Calculated properties

Cd at the (11-21)[1-100] symmetric tilt grain boundary in hcp Ti, substituting on the most compressed Ti site, one solute atom per 0.74 nm² by DFT (r2SCAN) (remark: this method missed its lab check) → segregation energy from a substitutional site in bulk Ti (negative if bound) 0.08 eV
Al(N(CH3)2)2(CH3) adsorbed on Al-terminated γ-TiAl(110) by rev-vdW-DF2 (remark: this method missed its lab check on binding energies) → harmonic free energy of adsorption at 10 Pa (400 °C) -0.36 eV